Computed values

compound; symmetry; case; functional; result
ZnCdSeTe; #25; 3 + 3 superlattice; PBEsol; "density 5.734 g/cm³; mean distance to the nearest neighbour 2.585 Å; lattice constant a 4.269 Å; lattice constant b 4.285 Å; lattice constant c 18.25 Å; mean distance from Cd to its 4 nearest neighbours 2.699 Å"
CoZnOTe; #156; -; LAK; calculated band gap 0.00 eV
IrCo2Pt; #12; -; PBE; magnetic moment 1.08 μB per atom
WS2; -; sheet, two layers, turned 180°, S over S; LDA; electron affinity 4.08 eV